Calculated properties

We ran r2SCAN+rVV10 on amorphous La50Pb37Hf13 oxide (remark: a learned potential made the glass) and found that its material density is 7.371 g cm⁻³, its Young's modulus is 60.0 GPa, its ⟨CN_cation⟩ is 5.36, its bond length (mean) is 2.361 Å and its energy of formation ΔE<sub>f</sub> is -2.90 eV atom⁻¹.
We ran r2SCAN+rVV10 on amorphous Ge–Ta–O (19.4 at.% Ge, 11.9 at.% Ta and 68.7 at.% O) (remark: a learned potential made the glass) and found that its material density is 5.311 g cm⁻³, its Young's modulus is 66.2 GPa, its ⟨CN_cation⟩ is 4.64, its bond length (mean) is 1.838 Å and its energy of formation ΔE<sub>f</sub> is -2.25 eV atom⁻¹.
When Co-Fe-B-Ta glass (29 at.% Fe, 24 at.% B and 10 at.% Ta, balance Co) is calculated with r2SCAN (remark: a learned potential made the glass), the material density is 9.308 g cm⁻³, the mean number of nearest neighbours is 12.1, the bond length (mean) is 2.462 Å and the energy of formation ΔE<sub>f</sub> is -0.0383 eV atom⁻¹.
We ran r2SCAN+rVV10 on amorphous Al50Si50 oxynitride with 12% N (remark: a learned potential made the glass) and found that its material density is 2.812 g cm⁻³, its Young's modulus is 122 GPa, its ⟨CN_cation⟩ is 4.19, its bond length (mean) is 1.731 Å and its energy of formation ΔE<sub>f</sub> is -2.79 eV atom⁻¹.
We ran r2SCAN+rVV10 on amorphous SiTe<sub>4</sub> (remark: a learned potential made the glass) and found that its material density is 4.913 g cm⁻³, its Young's modulus is 17.7 GPa, its mean number of nearest neighbours is 2.50, its bond length (mean) is 2.640 Å and its energy of formation ΔE<sub>f</sub> is 0.0547 eV atom⁻¹.
We ran r2SCAN+rVV10 on amorphous Hf–Al–O–N (21.6 at.% Hf, 19.9 at.% Al, 29.2 at.% O and 29.2 at.% N) (remark: a learned potential made the glass) and found that its material density is 7.277 g cm⁻³, its Young's modulus is 165 GPa, its ⟨CN_cation⟩ is 5.06, its bond length (mean) is 2.020 Å and its energy of formation ΔE<sub>f</sub> is -2.46 eV atom⁻¹.
We ran r2SCAN+rVV10 on amorphous Ti73Pb27 oxide (remark: a learned potential made the glass) and found that its material density is 5.509 g cm⁻³, its Young's modulus is 83.9 GPa, its ⟨CN_cation⟩ is 5.70, its bond length (mean) is 2.114 Å and its energy of formation ΔE<sub>f</sub> is -2.92 eV atom⁻¹.
When amorphous GeAsS (atomic ratio Ge:As:S = 7:27:66) is calculated with a learned potential, the mass density ρ<sub>m</sub> is 2.754 g cm⁻³, the atom density is 35.68 atoms/nm³ and the mean number of nearest neighbours per atom is 2.408.
We ran r2SCAN+rVV10 on amorphous Ti54Ta40Ba6 oxide (remark: a learned potential made the glass) and found that its material density is 5.855 g cm⁻³, its Young's modulus is 102 GPa, its ⟨CN_cation⟩ is 5.86, its bond length (mean) is 2.039 Å and its energy of formation ΔE<sub>f</sub> is -3.19 eV atom⁻¹.
We ran r2SCAN on amorphous W33Ni25P25B17 (remark: a learned potential made the glass) and found that its material density is 11.24 g cm⁻³, its mean number of nearest neighbours is 10.1, its bond length (mean) is 2.523 Å and its energy of formation ΔE<sub>f</sub> is -0.0947 eV atom⁻¹.
When amorphous CoFeB (atomic ratio Co:Fe:B = 40:25:35) is calculated with r2SCAN (remark: a learned potential made the glass), the material density is 7.558 g cm⁻³, the mean number of nearest neighbours is 11.8, the bond length (mean) is 2.344 Å and the energy of formation ΔE<sub>f</sub> is -0.0518 eV atom⁻¹.
When amorphous Hf–Ti–La–Ba–O (17.1 at.% Hf, 7.9 at.% Ti, 7.1 at.% La, 3.6 at.% Ba and 64.3 at.% O) is calculated with r2SCAN+rVV10 (remark: a learned potential made the glass), the material density is 7.024 g cm⁻³, the Young's modulus is 100 GPa, the ⟨CN_cation⟩ is 6.35, the bond length (mean) is 2.241 Å and the energy of formation ΔE<sub>f</sub> is -3.64 eV atom⁻¹.
We ran r2SCAN on amorphous FeCoB (atomic ratio Fe:Co:B = 82:8:10) (remark: a learned potential made the glass) and found that its material density is 7.578 g cm⁻³, its mean number of nearest neighbours is 12.5, its bond length (mean) is 2.530 Å and its energy of formation ΔE<sub>f</sub> is 0.0797 eV atom⁻¹.
When amorphous Si–B–Ti–O (24.7 at.% Si, 8.3 at.% B, 1.7 at.% Ti and 65.3 at.% O) is calculated with r2SCAN+rVV10 (remark: a learned potential made the glass), the material density is 2.114 g cm⁻³, the Young's modulus is 51.8 GPa, the ⟨CN_cation⟩ is 3.78, the bond length (mean) is 1.582 Å and the energy of formation ΔE<sub>f</sub> is -2.87 eV atom⁻¹.
When amorphous Zr–Bi–O (18.5 at.% Zr, 17.8 at.% Bi and 63.7 at.% O) is calculated with r2SCAN+rVV10 (remark: a learned potential made the glass), the material density is 6.931 g cm⁻³, the Young's modulus is 76.9 GPa, the ⟨CN_cation⟩ is 5.72, the bond length (mean) is 2.192 Å and the energy of formation ΔE<sub>f</sub> is -2.58 eV atom⁻¹.
When amorphous Si74B15La11 oxynitride with 8% N is calculated with r2SCAN+rVV10 (remark: a learned potential made the glass), the material density is 2.794 g cm⁻³, the Young's modulus is 70.9 GPa, the ⟨CN_cation⟩ is 4.10, the bond length (mean) is 1.754 Å and the energy of formation ΔE<sub>f</sub> is -2.81 eV atom⁻¹.
We ran r2SCAN+rVV10 on amorphous Hf–Nb–Ta–O (15.4 at.% Hf, 11.4 at.% Nb, 4 at.% Ta and 69.2 at.% O) (remark: a learned potential made the glass) and found that its material density is 6.827 g cm⁻³, its Young's modulus is 98.8 GPa, its ⟨CN_cation⟩ is 5.94, its bond length (mean) is 2.036 Å and its energy of formation ΔE<sub>f</sub> is -3.26 eV atom⁻¹.
We ran r2SCAN+rVV10 on amorphous Ta–Pb–Ti–O (17.2 at.% Ta, 12.1 at.% Pb, 5.2 at.% Ti and 65.5 at.% O) (remark: a learned potential made the glass) and found that its material density is 7.470 g cm⁻³, its Young's modulus is 58.8 GPa, its ⟨CN_cation⟩ is 5.66, its bond length (mean) is 2.169 Å and its energy of formation ΔE<sub>f</sub> is -2.67 eV atom⁻¹.
When amorphous Si64Ca28Al8 oxide is calculated with r2SCAN+rVV10 (remark: a learned potential made the glass), the material density is 2.624 g cm⁻³, the Young's modulus is 71.7 GPa, the ⟨CN_cation⟩ is 4.59, the bond length (mean) is 1.922 Å and the energy of formation ΔE<sub>f</sub> is -3.12 eV atom⁻¹.
When amorphous Si67La19Al14 oxide is calculated with r2SCAN+rVV10 (remark: a learned potential made the glass), the material density is 3.214 g cm⁻³, the Young's modulus is 71.7 GPa, the ⟨CN_cation⟩ is 4.56, the bond length (mean) is 1.904 Å and the energy of formation ΔE<sub>f</sub> is -3.17 eV atom⁻¹.
We ran r2SCAN on amorphous Fe75Co15P10 (remark: a learned potential made the glass) and found that its material density is 7.555 g cm⁻³, its mean number of nearest neighbours is 12.6, its bond length (mean) is 2.568 Å and its energy of formation ΔE<sub>f</sub> is -0.0177 eV atom⁻¹.
We ran r2SCAN+rVV10 on amorphous Si–Al–Ca–O (24.9 at.% Si, 6.1 at.% Al, 5 at.% Ca and 64 at.% O) (remark: a learned potential made the glass) and found that its material density is 2.487 g cm⁻³, its Young's modulus is 69.3 GPa, its ⟨CN_cation⟩ is 4.30, its bond length (mean) is 1.801 Å and its energy of formation ΔE<sub>f</sub> is -3.07 eV atom⁻¹.
We ran r2SCAN+rVV10 on amorphous Nb–Te–O (13.7 at.% Nb, 17.4 at.% Te and 68.9 at.% O) (remark: a learned potential made the glass) and found that its material density is 5.144 g cm⁻³, its Young's modulus is 61.7 GPa, its ⟨CN_cation⟩ is 4.87, its bond length (mean) is 1.969 Å and its energy of formation ΔE<sub>f</sub> is -1.93 eV atom⁻¹.
When amorphous GeSbSeS (atomic ratio Ge:Sb:Se:S = 22:36:11:31) is calculated with r2SCAN+rVV10 (remark: a learned potential made the glass), the material density is 4.637 g cm⁻³, the Young's modulus is 26.0 GPa, the mean number of nearest neighbours is 2.84, the bond length (mean) is 2.546 Å and the energy of formation ΔE<sub>f</sub> is -0.0921 eV atom⁻¹.
When amorphous Hf78Al22 oxynitride with 50% N is calculated with r2SCAN+rVV10 (remark: a learned potential made the glass), the material density is 8.978 g cm⁻³, the Young's modulus is 163 GPa, the ⟨CN_cation⟩ is 5.56, the bond length (mean) is 2.092 Å and the energy of formation ΔE<sub>f</sub> is -2.59 eV atom⁻¹.
When amorphous Hf–Al–O (19.2 at.% Hf, 17 at.% Al and 63.8 at.% O) is calculated with r2SCAN+rVV10 (remark: a learned potential made the glass), the material density is 7.025 g cm⁻³, the Young's modulus is 153 GPa, the ⟨CN_cation⟩ is 5.59, the bond length (mean) is 1.990 Å and the energy of formation ΔE<sub>f</sub> is -3.50 eV atom⁻¹.
We ran r2SCAN+rVV10 on amorphous Hf57Al23Mg20 oxide (remark: a learned potential made the glass) and found that its material density is 7.309 g cm⁻³, its Young's modulus is 154 GPa, its ⟨CN_cation⟩ is 5.74, its bond length (mean) is 2.040 Å and its energy of formation ΔE<sub>f</sub> is -3.50 eV atom⁻¹.
We ran r2SCAN+rVV10 on amorphous GeAsSbTe (atomic ratio Ge:As:Sb:Te = 44:6:20:30) (remark: a learned potential made the glass) and found that its material density is 5.620 g cm⁻³, its Young's modulus is 37.4 GPa, its mean number of nearest neighbours is 3.22, its bond length (mean) is 2.664 Å and its energy of formation ΔE<sub>f</sub> is 0.0939 eV atom⁻¹.
When amorphous Bi–Zr–Hf–O (18.2 at.% Bi, 14.9 at.% Zr, 3.3 at.% Hf and 63.6 at.% O) is calculated with r2SCAN+rVV10 (remark: a learned potential made the glass), the material density is 7.556 g cm⁻³, the Young's modulus is 82.0 GPa, the ⟨CN_cation⟩ is 5.85, the bond length (mean) is 2.201 Å and the energy of formation ΔE<sub>f</sub> is -2.58 eV atom⁻¹.
We ran r2SCAN on amorphous CuYSi (atomic ratio Cu:Y:Si = 71:10:19) (remark: a learned potential made the glass) and found that its material density is 7.177 g cm⁻³, its bond length (mean) is 2.661 Å and its energy of formation ΔE<sub>f</sub> is -0.155 eV atom⁻¹.
When amorphous ZrTiSi (atomic ratio Zr:Ti:Si = 50:19:31) is calculated with r2SCAN (remark: a learned potential made the glass), the material density is 5.519 g cm⁻³, the mean number of nearest neighbours is 11.9, the bond length (mean) is 3.009 Å and the energy of formation ΔE<sub>f</sub> is -0.488 eV atom⁻¹.
We ran a learned potential on amorphous GaGeSbS (atomic ratio Ga:Ge:Sb:S = 15:40:5:40) and found that its mass density ρ<sub>m</sub> is 4.014 g cm⁻³, its atom density is 41.38 atoms/nm³ and its mean number of nearest neighbours per atom is 3.308.